Calculated properties

We ran r2SCAN+U on Rb2HgNiF6 in P4/mmm and found that its formation enthalpy is -2.38 eV atom⁻¹.

When tetragonal niobium iridium gallium arsenide (Nb2Ir2GaAs) in P-4m2, no. 115 is calculated with DFT (r2SCAN), the net spin moment is 0.00 μB per atom.

When AsCl5 in Pmmn is calculated with r2SCAN+D4, the net spin moment is 0.00 μB per atom.

We ran r2SCAN+rVV10 on Tl4TeO5 in P21 and found that its crystal density is 9.17 g/cc, its ΔE vs. competing phases is 38 meV/atom and its cohesive energy is 3.57 eV atom⁻¹.

We ran DFT (r2SCAN) on Co2AlSi2 in P3m1 and found that its net spin moment is 0.00 μB per atom.

When NaF2(BF4) in P-1 is calculated with DFT (r2SCAN), the calculated Eg (direct) is 4.16 eV.

We ran r2SCAN, of the electrons alone, at long wavelengths on Ra2HfO4 in I4/mmm and found that its index of refraction is 2.025 and its double refraction is 0.001.

When rhombohedral BiTeI in R3m, no. 160 is calculated with r2SCAN+rVV10, the crystal density is 6.60 g/cc, the ΔE vs. competing phases is -28 meV/atom and the cohesive energy is 2.58 eV atom⁻¹. Measurements on BiTeI (P3m1) find a density of 6.91 g/cm³.